- hydroxyl-terminated α-Al2O3(0001), 15.3 bridging OH per nm², reaction O-H* + O-SiH(NMe2)2* → (O)2SiH(NMe2)* + HNMe2 (later ligand exchange; following O-H* + SiH(NMe2)3 → O-SiH(NMe2)2* + HNMe2; the grafted Si is bonded to one O of the surface), surface supercell of 1.37 nm²: RPBE//r²SCAN+rVV10 (remark: not checked against measurements; other bonds change too) reaction energy (to the separated products) -0.29 eV
- an O vacancy with added NH near the interface of amorphous HfO2 on amorphous SiO2, 1.2 Å into the amorphous HfO2 from interface 1: r2SCAN (remark: one site in one model; a metastable level in HSE06; the passivant doesn't stay bonded at the defect; includes a wider rearrangement of the stack; its depth differs with its charge; the same calculation in HSE06 missed its lab check) transition level above valence band of amorphous HfO2 (+2/+1) 1.58 eV
- cubic cobalt disilicide (Fm-3m), oxygen trapped by the silicon vacancy, O coordination: 1 Si + 2 Co: PBEsol on rescaled r²SCAN geometries (remark: not checked against measurements) binding energy of interstitial O to the vacancy (positive if they attract, without zero-point energy) 0.52 eV, binding energy of interstitial O to the vacancy (positive if they attract, with zero-point energy from r2SCAN) 0.52 eV
- monoclinic zirconium oxide, magnesium–chlorine complex (MgZr–ClO), charge 0, spin 1/2, on the O site with 3 Zr at a mean 2.09 Å, about C1 symmetry, nucleus: O with 3 Zr at 2.06 to 2.17 Å, 2.56 Å from the atom with the most spin: r²SCAN on HSE06 geometries (remark: this charge is never the stable one; the sign means little, as η is near 1) quadrupole coupling eQVzz/h of ¹⁷O 1.19 MHz
- otherwise H-covered Ge(001) with a (2×1) reconstruction, reaction CH3* + H* → CH4(g) (recombinative desorption) at neighbouring atoms of two dimers in one row (Ge-CH3 and Ge-H), surface supercell of 2.56 nm²: transition-state theory on HSE06-D3(BJ)//r²SCAN+rVV10 (remark: r2SCAN+rVV10 missed its lab check on barriers) log10 of the rate constant of crossing the barrier in s⁻¹ (300 °C) -9.3, log10 of the rate constant of crossing the barrier in s⁻¹ (400 °C) -6.0, log10 of the rate constant of crossing the barrier in s⁻¹ (500 °C) -3.5
- amorphous In-Ga-Zn oxide (In:Ga:Zn = 3:2:1), H atom (of a hydroxyl; nearest O at 0.969 and 2.05 Å; its O has Zn at 2.03 Å (which has 4 O), In at 2.23 Å (5 O), In at 2.24 Å (6 O)) at interstitial H (charge +1; as a hydroxyl; nearest metals Zn at 2.3 Å, In at 2.4 Å, In at 2.6 Å, In at 2.7 Å and In at 3.5 Å): LAK on r²SCAN geometries (remark: such values missed their lab check, which had only other elements; a learned potential made the glass) quadrupole coupling C_Q of ²H 0.284 MHz, field-gradient asymmetry η 0.02
- V_Ge near the interface of HfO2-capped SiO2 on Si0.75Ge0.25(001) strained to Si, interface 4 (SiO2 at the lower (001) face of Si0.75Ge0.25), 3.1 Å into Si0.75Ge0.25, bonded to 2 Ge + 2 Si: HSE06 (remark: one site in one model) net spin moment (charge state -1) 1 μB, shortest distance across the vacancy, Si-Ge (charge state -1) 2.65 Å, largest Hirshfeld spin of one atom, on Ge (charge state -1) 0.36 μB
- surface reaction SiH3N(CH3)2(ads) → SiH2N(CH3)2(ads) + H(ads) on Co/Si-terminated CoSi(100) initially covered with N(CH3)2 at 3.4 per nm², A = 1.17 nm²: optB88-vdW//rev-vdW-DF2 (remark: the same calculation in rev-vdW-DF2 missed its lab check on clean surfaces' barriers; the layer rearranges into a higher form than its reference, and a lower one may exist; it may split as it lands) activation barrier from the adsorbed reactant 0.08 eV